When a (111) slab of B6Co21Mn2 in Fm-3m, #225 (terminated by Co over Mn) is calculated with r²SCAN, the work function is 4.63 eV.